First-principles data

Q: What does RPBE//rev-vdW-DF2 give for the reaction Ru(acac)2(CO)2* → Ru(CH3C(O)CHC(CH2)O)(acac)(CO)2* + H* on Ru(0001) precovered with 15.7 Si per nm² (1.59 nm² cell, acac: acetylacetonate) (remark: the search may have missed a lower arrangement of the layer; the barrier may be too low, as DFT didn't follow the whole path)?
A: The transition-state energy referenced to the vapour-phase reactant is 1.68 eV.